DFT results

Calculations on charge-compensated Y-doped tetragonal Hf0.5Zr0.5O2 (P42/nmc) with Y on 6.25% of cation sites and vacancies on 1.56% of O sites (epitaxial constraint: polar phase (001), biaxial strain -1%, orientation of lowest energy for this phase, 1 SQS, Hf15Zr15Y2O63) with PBEsol (remark: the same calculation in r2SCAN+rVV10 missed its lab check) yield an average clamped static dielectric constant of 46.5, a static permittivity normal to the film at fixed strain, with its fourfold axis in the film's plane of 60.3, a lowest eigenvalue of the clamped static dielectric tensor of 21.4, an intermediate principal static dielectric constant at constant strain of 54.9 and a largest principal low-frequency dielectric constant, clamped (fixed strain) of 63.2.
Calculations on sodium at the carbon position (Na_C) in 3C-carborundum in F-43m (charge state +3, off-center Na, free-carrier scattering neglected, defect concentration 1×10²⁰ cm⁻³) with r2SCAN + T-matrix and Boltzmann transport (remark: this method missed its lab check on dopants that give free carriers; rough, as an atom is too loosely held to be harmonic) yield a mean phonon-defect scattering rate τ⁻¹ at 2 THz from the mass perturbation V_M alone of 0.010 ns⁻¹, a mean phonon-defect scattering rate τ⁻¹ at 3 THz from the mass perturbation V_M alone of 0.055 ns⁻¹, a mean phonon-defect scattering rate τ⁻¹ at 4 THz from the mass perturbation V_M alone of 0.19 ns⁻¹, a mean phonon-defect scattering rate τ⁻¹ at 6 THz from the mass perturbation V_M alone of 1.3 ns⁻¹, a mean phonon-defect scattering rate τ⁻¹ at 8 THz from the mass perturbation V_M alone of 6.8 ns⁻¹ and a mean phonon-defect scattering rate τ⁻¹ at 12 THz from the mass perturbation V_M alone of 6.2 ns⁻¹.
With harmonic transition-state theory on r2SCAN+rVV10//rev-vdW-DF2, we obtain for cleavage of SiI3CH2CHCH2* into CH2CHCH2* and SiI3* on MnP-type RhSi(011) terminated by Si (axis convention b < a < c) (remark: the same calculation in rev-vdW-DF2 missed its lab check on barriers; a reactant or product has no intact minimum) a log10 k_f(200 °C) in s⁻¹ of 2.5, a log10 k_f(300 °C) in s⁻¹ of 4.5, a log10 k_f(400 °C) in s⁻¹ of 6.0 and a log10 of the reactive sticking probability at 300 °C of -1.4.
With transition-state theory on optB88-vdW//r2SCAN+rVV10, we obtain for the reaction Ru(dmbd)(CO)3 → C9H9O3Ru* + H* (by C-H scission; Ru(dmbd)(CO)3 = tricarbonyl(2,3-dimethylbutadiene)ruthenium) at a full inhibitor layer of butanal (bound by butanal → C4H7O* + ½ H2; 3.8 per nm²) on clean Ru(0001) surface (A = 1.57 nm², P = 10 Pa) (remark: not checked against measurements; a product has no bond to the surface, and might desorb; an unconfirmed saddle; assumes that the H is carried off; the inhibitors move aside, over an unknown barrier; with estimated vibrations) a log10(net TOF / s⁻¹) at 150 °C, without competing reactions of -12.8, a log10(net TOF / s⁻¹) at 250 °C, without competing reactions of -10.9 and a log10(net TOF / s⁻¹) at 350 °C, without competing reactions of -9.6.
With DD-RSH-CAM, we obtain for Ir on In's site in ZnInGaO4 in R3m (remark: a further charge may be stable) a q_min (lowest stable charge state) of 0.00 e.
Calculations on gaseous RhCp(PMe3) (name: (cyclopentadienyl)(trimethylphosphine)rhodium) with r2SCAN-D4//ωB97X-D3(BJ) (remark: the singlet is spin-contaminated, so the true gap may differ much; a ground state's spin is unsure) yield a relative electronic energy of the singlet (triplet = 0) of 0.11 eV.
Calculations on YPd in Cmcm (r2SCAN structure, axes a < c < b) with r2SCAN yield a Fermi velocity averaged over the Fermi surface of 5.77 ×10⁵ m/s.
Calculations on CH3CCH adsorbed on Sc/Si-terminated ScSi(010) (axes c < a < b) with detailed balance with unit sticking on r2SCAN+rVV10//rev-vdW-DF2 (remark: the same calculation in rev-vdW-DF2 missed its lab check on binding energies) yield a log10 k_des(200 °C) in s⁻¹ of -2.2, a log10 k_des(300 °C) in s⁻¹ of 1.2 and a log10 k_des(400 °C) in s⁻¹ of 3.6.